First-principles data

| formula | space group | system | theory | result |
|---|---|---|---|---|
| HfTi2TaN4 | P3m1 | +5.4% shear strain between [0001] and [1-100] | DFT-PBE | nearest-neighbor distance averaged over all atoms 2.129 Å; minimum distance from Hf to its nearest neighbors 2.183 Å; longest Hf–neighbour distance in the first coordination sphere 2.287 Å |
| TiNb$_{3}$O$_{8}$ | P2/m | uniaxial strain ∥ [001]: -1.5% | DFT-PBEsol | unit cell dimension a 4.867 Å; lattice parameter b 2.927 Å; unit-cell parameter c 9.490 Å; calculated density 5.584 g/cm³; nearest-neighbor distance averaged over all atoms 1.990 Å; minimum distance from Nb to its nearest neighbors 2.004 Å |